Computed values

crystal, space group, method, holes' conductivity mass on HSE06's bands [mₑ]
2H-SnS2, P-3m1, a thermal average over PBEsol's bands (fitted to HSE06's), 0.873